Computed values

Compound, Space group, Functional, Result
BiSbS3, Pnma, r2SCAN+rVV10, electron effective mass mn* (density of states) 0.89 m0; effective density of states in the conduction band at room temperature 2.1e+19 per cm³; energy separation between the two lowest conduction bands 0.00 eV; valence-band hole effective mass 2.1 m0; hole density-of-states effective mass 4.8 m0; hole effective density of states (Nv) at room temperature 2.6e+20 per cm³
Ag3ScF7, Cm, DFT-HSE06, largest absolute integrated magnetization in any Ag atomic sphere 0.30 Bohr magnetons
Mn₂CaO₆, C2/m, r2SCAN+U, incompressibility 117 GPa
BaRh2Ga, R-3m, DFT-r2SCAN, mean imaginary part of the interband dielectric function from 800 to 2500 nm 20